Computed values

| compound | symmetry | functional | calculated E_gap [eV] |
|---|---|---|---|
| Ti₂FeZn₂ | I4/mmm, No. 139 | r2SCAN meta-GGA | 0.00 |